crystal, symmetry, method, result
MnHf3N4, I4/mmm, r2SCAN meta-GGA, nearest-neighbour bond length d(Hf–N) 2.23 Å; nearest-neighbour bond length d(Mn–N) 2.24 Å
orthorhombic Hf4 Ni3 Pd1, "Pmm2, orthorhombic", r2SCAN meta-GGA, smallest nickel–nickel separation d_min 2.64 Å; nearest-neighbour bond length d(Hf–Ni) 2.66 Å; nearest-neighbour bond length d(Hf–Pd) 2.70 Å